First-principles data

crystal	symmetry	case	method	remark	result
SrMgInAl$_2$	Imm2, #44	Ba$_{\mathrm{Sr}}$, 1/9 substitution	r2SCAN+SOC	-	density of states N(E) averaged over approximately E$_F$ ± 0.4 eV 0.273 states/eV per atom
Ag$_3$Au	Pmmn, #59	-	DFT-HSE06	-	density of states N(E) averaged over approximately E$_F$ ± 0.4 eV 0.238 states/eV per atom
Zr$_4$Nb$_2$C$_3$N$_3$	C2/m, #12	-	vdW-DF3-opt1	-	density of states N(E) averaged over approximately E$_F$ ± 0.4 eV 0.268 states/eV per atom
TiPt4Ni3Si8	Pm	-	HSE03	-	density of states N(E) averaged over approximately E$_F$ ± 0.4 eV 0.315 states/eV per atom
PtAu$_2$Sn$_3$	R$\bar{3}$c, #167	Ga$_{\mathrm{Sn}}$, 1/12 substitution	HSE03	-	density of states N(E) averaged over approximately E$_F$ ± 0.4 eV 0.317 states/eV per atom
Al$_{27}$Cu$_2$Ni$_{16}$	C2/m, #12	near configuration	mBEEF	-	density of states N(E) averaged over approximately E$_F$ ± 0.4 eV 0.249 states/eV per atom
Ti$_2$MnIr$_2$NiAl$_2$	P$\bar{4}$m2, #115	Fe$_{\mathrm{Ni}}$, 1/4 substitution	r2SCAN+SOC	-	density of states N(E) averaged over approximately E$_F$ ± 0.4 eV 0.406 states/eV per atom
A15 Nb$_3$Si	-	Cr$_{\mathrm{Si}}$, 1/8 substitution	DFT-r2SCAN	-	density of states N(E) averaged over approximately E$_F$ ± 0.4 eV 0.918 states/eV per atom
HfAu$_2$Al	Fm$\bar{3}$m, #225	-	DFT-HSE06	-	density of states N(E) averaged over approximately E$_F$ ± 0.4 eV 0.231 states/eV per atom
BaMgInGa$_3$	P3m1, #156	-	DFT (LDA)	-	density of states N(E) averaged over approximately E$_F$ ± 0.4 eV 0.482 states/eV per atom
TiNb$_8$	C2/m, #12	-	DFT-PBEsol	-	density of states N(E) averaged over approximately E$_F$ ± 0.4 eV 1.454 states/eV per atom
WSi$_4$C$_5$	R3m, #160	Nb$_{\mathrm{W}}$, 1/4 substitution	DFT-PBEsol	-	density of states N(E) averaged over approximately E$_F$ ± 0.4 eV 0.229 states/eV per atom
Ba3Ag8Ga3	P-1	-	r2SCAN+SOC	-	density of states N(E) averaged over approximately E$_F$ ± 0.4 eV 0.476 states/eV per atom
AlSi2O6	C222	neutral H interstitial, 36-atom cell	BLYP	-	density of states N(E) averaged over approximately E$_F$ ± 0.4 eV 0.499 states/eV per atom
WMoSi$_4$C$_6$	P3m1, #156	-	r2SCAN+SOC	-	density of states N(E) averaged over approximately E$_F$ ± 0.4 eV 0.289 states/eV per atom
Mg14CuAl	P-6m2	neutral Mg vacancy (next to 2 Al and 10 Mg), 48-atom cell	DFT (LDA)	-	density of states N(E) averaged over approximately E$_F$ ± 0.4 eV 0.367 states/eV per atom
Cr2B	Fddd	-	DFT-r2SCAN	-	density of states N(E) averaged over approximately E$_F$ ± 0.4 eV 0.764 states/eV per atom
Zr$_6$NiCl$_{15}$	Im$\bar{3}$m, #229	S$_{\mathrm{Cl}}$ (site 1 of 2), 1/30 substitution	WC	-	density of states N(E) averaged over approximately E$_F$ ± 0.4 eV 0.290 states/eV per atom
Pd$_8$AgTe$_2$	C2/m, #12	-	DFT-HSE06	-	density of states N(E) averaged over approximately E$_F$ ± 0.4 eV 0.364 states/eV per atom
Ti$_5$C$_3$P$_2$	R$\bar{3}$m, #166	neutral V$_{\mathrm{Ti}}$ (site 1 of 3), supercell of 40 atoms	DFT-PBEsol	-	density of states N(E) averaged over approximately E$_F$ ± 0.4 eV 0.432 states/eV per atom
MAX-phase Zr$_2$InN	-	-	DFT-HSE06	-	density of states N(E) averaged over approximately E$_F$ ± 0.4 eV 0.321 states/eV per atom
Ti3TaWC5	R3m	neutral Ti-on-Ta antisite, 40-atom cell	DFT-r2SCAN	-	density of states N(E) averaged over approximately E$_F$ ± 0.4 eV 0.280 states/eV per atom
Sc$_2$CuGa$_2$	P4/mbm, #127	neutral Ga$_{\mathrm{Cu}}$, supercell of 30 atoms	DFT-r2SCAN	-	density of states N(E) averaged over approximately E$_F$ ± 0.4 eV 0.528 states/eV per atom
L12 zirconium trialuminide	Pm$\bar{3}$m, #221	Nb$_{\mathrm{Zr}}$, 1/8 substitution	DFT-r2SCAN	-	density of states N(E) averaged over approximately E$_F$ ± 0.4 eV 0.428 states/eV per atom
Cu$_6$CrO$_8$	Fm$\bar{3}$m, #225	-	DFT-PBEsol	-	density of states N(E) averaged over approximately E$_F$ ± 0.4 eV 0.384 states/eV per atom; spin polarization P close to the Fermi level -2.47 %; maximum site-projected spin moment 2.133 Bohr magnetons
ScHfZr$_2$N	P2/m, #10	Bi$_{\mathrm{Sc}}$, 1/6 substitution	r2SCAN+SOC	-	density of states N(E) averaged over approximately E$_F$ ± 0.4 eV 0.803 states/eV per atom
Ba3MgO	Pm-3m	S substituting for O, 1 in 8	DFT (LDA)	-	density of states N(E) averaged over approximately E$_F$ ± 0.4 eV 0.995 states/eV per atom
Ga$_2$Al$_6$N$_5$P$_3$	Cm, #8	Sn$_{\mathrm{P}}$ (site 1 of 3), 1/9 substitution	DFT-r2SCAN	-	density of states N(E) averaged over approximately E$_F$ ± 0.4 eV 0.110 states/eV per atom
W$_2$V$_2$S$_5$Te$_3$	P3m1, #156	-	BEEF-vdW	-	density of states N(E) averaged over approximately E$_F$ ± 0.4 eV 0.372 states/eV per atom; spin polarization P close to the Fermi level -20.59 %; maximum site-projected spin moment 0.965 Bohr magnetons
Cu$_3$SbS$_4$	Pmn2$_1$, #31	Bi$_{\mathrm{Sb}}$, 1/4 substitution	DFT (LDA)	-	density of states N(E) averaged over approximately E$_F$ ± 0.4 eV 0.410 states/eV per atom
LaCuAuGe$_2$	I$\bar{4}$m2, #119	neutral La$_{\mathrm{i}}$, supercell of 25 atoms	r2SCAN+SOC	-	density of states N(E) averaged over approximately E$_F$ ± 0.4 eV 0.301 states/eV per atom
YRhPt	Imma, #74	neutral Y$_{\mathrm{Pt}}$, supercell of 36 atoms	DFT-PBEsol	doubtful: it relaxed to a cell whose proportions differ from the given one's by over 8%	density of states N(E) averaged over approximately E$_F$ ± 0.4 eV 0.718 states/eV per atom